formula	symmetry	case	experiment	method	result
kesterite Ag2ZnGeS4	I-4, No. 82	-	Ag2ZnGeS4 (tetragonal, I-42m): band gap 2.5 eV	r2SCAN+rVV10	theoretical band-gap energy 1.45 eV
tetragonal calcium tungstate	-	-	shear modulus 37.23 GPa (tetragonal, 293 K, Hill average of measured adiabatic single-crystal elastic constants), Young's modulus 96 GPa	r2SCAN+rVV10	shear modulus G 39 GPa; modulus of elasticity 103 GPa
BaCd	Cmcm, No. 63	-	-	r2SCAN+rVV10	shear modulus G 7 GPa; modulus of elasticity 18 GPa
LuAgTe2	P3m1, No. 156	carriers: holes	-	PBEsol, with the gap widened to HSE06's	high-frequency dielectric constant with the band gap corrected to the HSE06 value 8.9; static dielectric constant with the band gap corrected to the HSE06 value 18.0